Computed values

[r²SCAN+rVV10] Cr2InAs3 (Immm) (remark: the magnetic order is undecided): largest atomic moment = 3.13 μB, magnetisation = 0.64 T, size of the spin polarisation at Fermi level = 59 %, lead of parallel spins over the best other order = 3 meV per magnetic atom
[r²SCAN] Li2PtH6 (Fm-3m): volume = 8 Å³/atom